Computed values

- InSbS3 (Cmc21, #36), ε = +2.4% along [010], all other strain components zero: PBEsol+D3(BJ) strain-induced change in total energy 2.764 meV per atom, uniaxial stress (tension positive) 1.517 GPa
- Sc3CuO6 (P-1, #2), (010) plane strained biaxially by -1.5%: PBEsol cell volume per atom 10.4 Å^3/atom
- TaRhAgCu (F-43m, #216): PBEsol cell volume per atom 14.8 Å^3/atom
- Sc6Bi2SbS3 (C2/m, #12), ε = +1.6% along [010], all other strain components zero: PBEsol lowest zone-centre optic mode frequency (negative when imaginary) 69.82 1/cm
- CuScSn (P63mc, #186), using the CuTiSn cell parameters: PBEsol lowest zone-centre optic mode frequency (negative when imaginary) 112.0 1/cm
- Zr4Rh4Bi3Sb (P-43m, #215): r²SCAN optical birefringence (extraordinary minus ordinary) 0.000
- Al2S2IBr (Cm, #8): PET-OMat-S+D3(BJ) (machine-learned potential) B0 15 GPa
- In2SnO5 (Cmcm, #63): r²SCAN (remark: without LO-TO splitting) top zone-centre optical mode 759 1/cm
- Pd3Pt5In4 (P-1, #2): r²SCAN ΔEf -0.53 eV/atom
- BaPtGa (P4/nmm, #129): HISS density of electronic states g(E) within roughly 0.2 eV on either side of the Fermi level 0.568 states/eV per atom
- Sr2AlSbO6 (I4/m, #87): r²SCAN (remark: without LO-TO splitting) top zone-centre optical mode 817 1/cm
- YCo2P2 (I4/mmm, #139): PBEsol lowest zone-centre optic mode frequency (negative when imaginary) 175.8 1/cm